formula  space group  system  method  Ba–N nearest-neighbour bond length for charge +1 [angstrom]  off-centre displacement of the Ba atom at charge +1 [angstrom]  Ba–N nearest-neighbour bond length for charge -1 [angstrom]  off-centre displacement of the Ba atom at charge -1 [angstrom]  Ba–N nearest-neighbour bond length for charge -3 [angstrom]  off-centre displacement of the Ba atom at charge -3 [angstrom]
Ta3N5  Cmcm  Ba on Ta's site, on the 4c site with 6 N neighbours at a mean 2.08 Å  DFT (r2SCAN)  2.61  0.85  2.41  1.80  2.42  2.03